Compound; Case; Theory; Remark; ΔG(separated reactants → product complex) at 25 °C [kJ/mol]
aqueous cleavage of the Si-O bond of Si(OH)3-OSi(OH)3 (a cluster model of SiO2) by water (helped by NH4⁺); 1 M etchant, 3 more waters treated explicitly, associative channel; LC-ωPBE-D3(BJ)/SMD//B3LYP-D4; this method missed its lab check; 29.6
the aqueous cleavage of the Si-O bond of Si(OH)F2-OSi(OH)3 (a cluster model of SiO2) by F⁻; 3 further explicit waters, etchant at 1 mol/L, associative path; LC-ωPBE-D3(BJ)/SMD//B3LYP-D4; this method missed its lab check; -9.2
aqueous cleavage of the Hf-O bond of Hf(OH)3-OY(OH)2(H2O) (a cluster model of doped or mixed HfO2) by acid hydrolysis with H3O⁺; microsolvated by 3 additional H2O, c(etchant) = 1 mol/L, bond hydrolysis; ωB97M-V/C-PCM//B3LYP-D4; "this method missed its lab check; a structure keeps a stray imaginary mode; includes the metal's uptake of water; the metal may hold too few waters; forms with a further bridge, which can be much lower, were left out"; -168.9
acidic hydrolysis of SiF3-OSi(NH2)3 (a SiON cluster model) at the Si-O bond by H3O⁺ in aqueous solution; 1 M etchant, 3 more waters treated explicitly, associative channel; LC-ωPBE-D3(BJ)/SMD//B3LYP-D4; this method missed its lab check; -30.2